First-principles data

OH-terminated amorphous SiO2 (4.1 OH nm⁻²), reaction O-H* + Ru(dmpd)2 → O-Ru(dmpd)* + Hdmpd (Ru(dmpd)2 = bis(2,4-dimethylpentadienyl)ruthenium) at a full inhibitor layer of acetic acid (bound by AcOH + OH* → C2H3O2* + H2O; 3.4 per nm²), less one molecule per cell,, surface cell area 1.45 nm²; r2SCAN+rVV10 (remark: not checked against measurements; a spectator ligand has slipped on or left its metal; one patch of a glass that a learned potential made; the slab has a lower form); reaction energy before product desorption, relative to the separated reactants: 0.37 eV
the Σ9 (111)/(-1-15)[1-10] asymmetric tilt grain boundary in bcc Mo; r2SCAN meta-GGA; site-to-nucleus distance of the largest interstitial site: 2.20 Å
amorphous InGaZnO4 generated with a cooling rate of 3 K/ps, O atom (neighbours Ga at 1.86 Å (which has 4 O), In at 2.06 Å (5 O), In at 2.20 Å (5 O)), sample from quench run 2, no defects, structurally rearranged to lower energy, line broadening of 1 eV, absolute energy scale set by the measured peak of ZnO; r2SCAN with a full core hole (remark: such values missed their lab check; a learned potential made the glass); O K-edge absorption onset at a cross section of 0.25 Mb: 531.78 eV; spectral centroid Ec of the oxygen K-edge absorption in the range 528 to 548 eV: 538.45 eV; O K-edge XAS peak position (1st of 2 peaks): 533.2 eV; energy of the 2nd of 2 peaks in the O K-edge XANES: 536.7 eV
bare Si(100), with buckled dimers (p(2×2)), C atom (in CO; bonded to O, and to Si of the surface) of reacted Mo(CO)6 (split into C5MoO5 (on Si) and CO (on Si)), coverage 0.85 per nm²; HSE06 ΔSCF on r2SCAN+rVV10 geometries (remark: not checked against measurements; other products may be lower; less sure, as electrons probably drifted into a level that the hole pulls down); core-level C 1s binding-energy shift (relative to C bonded to O and Mo in gaseous hexacarbonylmolybdenum): -1.45 eV